Crystal & Space group & Case & Functional & Remark & Result \\
\hline
FeSi2 & P4/mmm & (001) surface, 15.3 Å film & HSE06 & - & mean density of states in a window of roughly ±0.2 eV centred on EF 0.266 states/eV per atom \\
PtNi3Cu2Al4 & P3m1 & - & r²SCAN+SOC & - & mean density of states in a window of roughly ±0.4 eV centred on EF 0.471 states/eV per atom \\
hexagonal LaBr3 & P63/m & I substituting for Br, 1 in 18 & PBEsol & - & substitution energy E_sub 0.65 eV \\
Fe2Ni & Pnma & - & r2SCAN & - & V/N 11.4 Å³ per atom \\
CrBaS3(10-10) surface & P63/mmc & 17.1 Å thick film & HSE06 & - & mean density of states in a window of roughly ±0.2 eV centred on EF 0.108 states/eV per atom; spin polarization near the Fermi level 74.25 %; largest on-site spin moment 2.414 μB \\
B2NP(1 0 0) surface & Pmn21 & 12.9 Å thick film & MS0 & doubtful: it includes the strain energy of another functional's geometry & surface energy γ -0.11 J/m^2 \\
IrTiSi & P-6m2 & - & PET-MAD-S 1.6 (machine-learned potential) & - & V/N 14.4 Å³ per atom \\
Ga4InAu3Ca2 & P-4m2 & neutral Ca interstitial (Ca_i), 30 atoms per supercell, pure elements as reference & PBEsol & - & E_f 1.11 eV \\
SnAg2Se3(0 1 0) surface & Fdd2 & 19.2 Å thick film & N12-SX & - & CBM depth below vacuum 4.66 eV \\
MgCaP2Se6 & - & neutral Mg antisite on the P site (Mg_P) in a sheet, periodic cell with 30 atoms & PBEsol & - & thickness between the outermost atoms 3.650 Å; average outward movement of the atoms coordinating the defect site 0.321 Å; max. displacement of host atoms 0.436 Å \\
Al3As2Sb(0 1 0) surface & Pmn21 & 12.4 Å thick film & TASK & - & theoretical smallest direct gap 2.042 eV \\
Al2Ga4P3Sb3 & P3m1 & Ga-site Sn (Sn_Ga) (site 4 of 4), 1/12 substitution & r2SCAN & - & theoretical occupied-unoccupied gap 0.000 eV \\